Relaxed structures from a DFT study of Ru(EtCp)2 adsorbed on Ru(10-15) precovered with 5.9 CO per nm²

They can include metastable forms and reference structures, such as a clean host or a free molecule. Learned potentials proposed many of the starting structures, and made any amorphous part.

A slab (C24H18O10Ru101), relaxed in rev-vdW-DF2 with the first 50 atoms held:
153
Lattice="14.2115 0 0 -6.4626 11.9131 0 0 0 27.5" pbc="T T F"
Ru 7.378 0.919 6
Ru 6.086 3.301 6
Ru 4.793 5.684 6
Ru 3.501 8.067 6
Ru 2.208 10.449 6
Ru 0.273 0.148 6.134
Ru -1.02 2.53 6.134
Ru -2.312 4.913 6.134
Ru -3.605 7.296 6.134
Ru -4.897 9.678 6.134
Ru 4.793 1.058 6.803
Ru 3.501 3.441 6.803
Ru 2.208 5.824 6.803
Ru 0.916 8.206 6.803
Ru -0.377 10.589 6.803
Ru 11.899 0.287 6.937
Ru 10.607 2.67 6.937
Ru 9.314 5.053 6.937
Ru 8.022 7.435 6.937
Ru 6.729 9.818 6.937
Ru 2.208 1.198 7.607
Ru 0.916 3.581 7.607
Ru -0.377 5.963 7.607
Ru -1.669 8.346 7.607
Ru -2.962 10.729 7.607
Ru 9.314 0.427 7.741
Ru 8.022 2.81 7.741
Ru 6.729 5.192 7.741
Ru 5.437 7.575 7.741
Ru 4.144 9.957 7.741
Ru -0.377 1.338 8.41
Ru -1.669 3.72 8.41
Ru -2.962 6.103 8.41
Ru -4.254 8.485 8.41
Ru -5.547 10.868 8.41
Ru 6.729 0.567 8.544
Ru 5.437 2.949 8.544
Ru 4.144 5.332 8.544
Ru 2.852 7.714 8.544
Ru 1.559 10.097 8.544
Ru 11.25 1.477 9.214
Ru 9.957 3.86 9.214
Ru 8.665 6.242 9.214
Ru 7.372 8.625 9.214
Ru 6.08 11.008 9.214
Ru 4.144 0.706 9.348
Ru 2.852 3.089 9.348
Ru 1.559 5.471 9.348
Ru 0.267 7.854 9.348
Ru -1.026 10.237 9.348
Ru 8.66 1.606 9.99
Ru 7.358 3.994 9.997
Ru 6.074 6.389 10.004
Ru 4.8 8.766 10.01
Ru 3.492 11.148 10.008
Ru 1.569 0.844 10.15
Ru 0.266 3.215 10.121
Ru -1.021 5.62 10.135
Ru -2.324 7.995 10.141
Ru -3.615 10.38 10.139
Ru 6.074 1.759 10.785
Ru 4.789 4.146 10.775
Ru 3.495 6.517 10.769
Ru 2.197 8.906 10.769
Ru 0.905 11.263 10.752
Ru 13.163 0.995 10.915
Ru 11.877 3.359 10.916
Ru 10.611 5.745 10.896
Ru 9.288 8.131 10.932
Ru 8.014 10.512 10.93
Ru 3.473 1.881 11.635
Ru 2.166 4.257 11.594
Ru 0.892 6.648 11.638
Ru -0.431 9.031 11.6
Ru -1.7 11.402 11.606
Ru 10.584 1.118 11.69
Ru 9.302 3.487 11.671
Ru 8.011 5.905 11.68
Ru 6.7 8.264 11.736
Ru 5.381 10.626 11.732
Ru 0.86 1.989 12.354
Ru -1.716 6.771 12.351
Ru -3.017 9.163 12.421
Ru -4.226 11.596 12.378
Ru 8.042 1.232 12.539
Ru 6.733 3.68 12.532
Ru -0.375 4.415 12.456
Ru 5.386 6.032 12.459
Ru 4.138 8.405 12.472
Ru 2.815 10.756 12.464
Ru 12.569 2.125 13.134
Ru 7.273 11.733 13.136
Ru 11.166 4.46 13.168
Ru 9.952 6.849 13.16
Ru 8.694 9.389 13.195
Ru 5.451 1.432 13.327
Ru 4.183 3.795 13.323
Ru 2.903 6.208 13.342
Ru 1.602 8.542 13.321
C 9.012 4.904 13.364
Ru 0.253 10.925 13.356
O 8.125 4.474 14.16
C 12.166 0.492 14.295
C 8.641 1.508 14.324
C -0.103 4.855 14.273
C -2.974 9.036 14.647
C 5.444 2.982 14.721
H 1.4 2.526 14.787
C 3.353 4.875 14.84
C 2.778 7.687 14.779
C 0.535 9.508 14.781
C 6.024 0.175 14.856
C 11.405 3.625 14.859
C -2.746 7.613 14.855
H -2.211 9.766 14.925
Ru -5.179 11.41 14.932
H -1.75 7.177 14.986
C -4.417 9.268 14.962
O 11.504 0.092 15.187
C 9.18 7.938 15.215
C 10.252 6.98 15.289
H 7.084 8.408 15.302
O 8.949 1.674 15.422
O 0.034 5.109 15.398
H 7.47 6.685 15.403
H 3.662 1.259 15.534
C 1.454 1.668 15.459
C 7.791 7.684 15.742
O 5.863 3.197 15.802
H 10.177 6.009 15.779
C 2.662 1.026 15.884
O 3.156 7.906 15.874
O 0.156 9.211 15.86
H -4.674 9.941 15.88
O 5.914 0.193 16.033
O 11.477 3.324 15.986
O 3.123 4.738 15.987
C 0.366 1.094 16.195
H -0.674 1.399 16.158
C 2.343 0.087 16.906
C 0.909 0.101 17.063
H -2.281 10.925 17.055
C 7.703 7.755 17.274
H 6.688 7.486 17.598
H 7.917 8.768 17.643
H 8.411 7.059 17.748
C -3.117 11.222 17.704
H -3.998 9.221 17.808
H -6.13 11.407 17.757
H 3.792 0.034 18.409
C -3.646 10.02 18.478
H -2.844 9.592 19.094
H -4.474 10.288 19.152
